Computed values

Compound	Symmetry	Case	Theory	Remark	Result
amorphous indium gallium zinc oxide with an atomic ratio of In:Ga:Zn = 3:2:1	-	In atom (with a share of the trapped electrons; neighbours O at 2.12, 2.18, 2.20 and 2.32 Å; nearest metal Ga at 2.68 Å; 2.12 Å from the defect) at an O vacancy (charge 0; the missing O was bonded to 2 In, 1 Ga and 1 Zn; nearest metals Ga at 1.5 Å, In at 2.1 Å, In at 2.6 Å, Zn at 2.9 Å and Zn at 3.0 Å)	LAK on r²SCAN geometries	such values missed their lab check, which had only other elements; a learned potential made the glass	¹¹⁵In quadrupolar coupling constant C_Q -229 MHz; EFG asymmetry parameter η 0.68
monoclinic hafnium(IV) oxide	-	pair made of substitutional tin on the hafnium site and substitutional sulfur on the oxygen site, most stable geometry for each charge state	hybrid DFT (HSE06)	its two charges lie on unlike sites or axes; not checked against measurements	CTL (+2/0) referenced to the valence band edge, cell volume changed hydrostatically by -1.5% 1.819 eV; CTL (+2/0) referenced to the valence band edge, cell volume changed hydrostatically by +1.5% 1.791 eV; (+2/0) charge transition level above the VBM at -2% biaxial strain in the (001) plane 1.880 eV; (+2/0) charge transition level above the VBM at +2% biaxial strain in the (001) plane 1.774 eV; ε(+2/0) − E_VBM under [100] uniaxial stress at -1% strain 1.822 eV; ε(+2/0) − E_VBM under [100] uniaxial stress at +1% strain 1.785 eV
amorphous indium gallium zinc oxide with an atomic ratio of In:Ga:Zn = 5:1:3	-	In atom (neighbours O at 2.03, 2.12, 2.20, 2.22 and 2.25 Å; nearest metal Zn at 3.14 Å; 2.03 Å from the defect) at an O vacancy with one H 2.4 Å away (charge 0; as H on metal; the missing O was bonded to 2 In, 1 Ga and 1 Zn; the metals nearest to the vacant site are In at 2.0 Å, In at 2.0 Å, In at 2.6 Å, In at 3.3 Å and Ga at 3.5 Å)	DFT (r2SCAN)	a learned potential made the glass; the structure isn't a minimum in HSE06; it may ionize in a larger cell; this form is never the stable one in HSE06	Ns↑ − Ns↓ in the atom's PAW sphere 0.031 electrons; spin-up minus spin-down p occupancy of the atom's PAW sphere 0.025 electrons; net spin of d character in the atom's projector augmented-wave sphere 0.009 electrons
hexagonal tantalum disilicide	P6₂22	substrate-free layer, 0.66 nm thick, parallel to the (0001) plane, conduction along [101̄0] at 300 K, 3 atomic planes thick	RPBE on rescaled r²SCAN geometries	not checked against measurements	Sharvin conductance per unit width with EF shifted by -0.2 eV 6.41 G₀/nm; Sharvin conductance per unit width with EF shifted by -0.1 eV 6.64 G₀/nm; Sharvin conductance per unit width with EF shifted by +0.1 eV 5.53 G₀/nm; Sharvin conductance per unit width with EF shifted by +0.2 eV 5.31 G₀/nm
short-circuited W(110)/Pca2_1-HfO₂(001)/W(110) heterostructure	-	8 cation planes thick, bcc W strained to fit the film, abrupt single-domain model, polarization counted from cubic fluorite, with 1 O added for each outermost cation at its top interface, polarized toward the top interface, planes counted from the interface that the polarization points away from	r²SCAN+rVV10	not checked against measurements	DOS at the Fermi level in cation layer 7 0.0026 per eV per cation; DOS at the Fermi level in cation layer 8 0.058 per eV per cation
(V_N + H) near the interface of polar-oriented GaN with overlying Si₃N₄	-	at a depth of 6.0 Å in GaN, measured from interface 2 between its N face (0001̄) and Si₃N₄	hybrid DFT (HSE06)	one site in one model; the passivant doesn't stay bonded at the defect; this method missed its lab check	+2/0 trap level above the GaN valence band edge 2.20 eV
amorphous indium gallium zinc oxide with an atomic ratio of In:Ga:Zn = 3:1:1	-	O atom (neighbours Ga at 1.91 Å (which has 5 O), In at 2.07 Å (5 O), In at 2.15 Å (6 O)), sample 5, generated by quenching, no defect introduced	LAK ΔSCF on r²SCAN geometries	not checked against measurements; a learned potential made the glass	ΔBE(O 1s) relative to the O mean in the defect-free film -0.29 eV
AlN:Se (P6₃mc) with [Se] = 6.7×10²⁰ cm⁻³ (1.39% of N sites)	-	neutral-dopant supercell, cell held at the pristine r2SCAN lattice, mirror-only site symmetry, spin-orbit coupling omitted	DFT (r2SCAN)	not checked against measurements	impurity potential seen by electrons 0.50 eV from EC at a crystal momentum transfer of 0.42 Å⁻¹ (rms matrix element × V_cell) 100 eV Å³